Compound; Space group; Case; Method; Strain energy E_s [meV per atom]; avg. in-plane stress (+ = tension) [GPa]
Ti8CN7; Cmmm; biaxial ε_∥ = +1%, (001) plane; GFN1-xTB (tight binding); 2.469; 3.711